Simulation summary

At the HSE06 on r²SCAN+rVV10 geometries level, an unsupported (001) nanosheet comprising 6 cationic layers of t-HfO2 (P42/nmc) (hkl in the 3.6 × 3.6 × 5.2 Å cell setting, NH-for-O substitution at 2 per 25 Å² on each face) (remark: not checked against measurements; the bare film is only metastable; it may have no barrier to the lower form; sensitive to the arrangement of H; only metastable) shows an IP − IP_bare (each from the bulk valence band edge and averaged over both faces) of -1.89 eV.